Simulation summary

With r²SCAN+rVV10, we obtain for the reaction NH3(g) → NH2* + H* (dissociative adsorption; NH2 goes to the Si atom and H to the C atom) at an atom of a step's edge and a top atom bonded to it (bare C and bare Si) on otherwise H-passivated 4H-SiC(0001) surface with bilayer-high steps (2.62 nm² surface cell) a length of the new N-Si bond in the product of 1.72 Å and a length of the new H-C bond in the product of 1.10 Å.
Calculations on the reaction Si-H* + aniline → Si-NHPh* + H2 on Si₀.₅Ge₀.₅(100)-(2×1) with the dangling bond of each dimer atom saturated by one H (1.22 nm² supercell) with r²SCAN+rVV10 (remark: one random arrangement of the alloy) yield a length of the new N-Si bond in the product of 1.75 Å.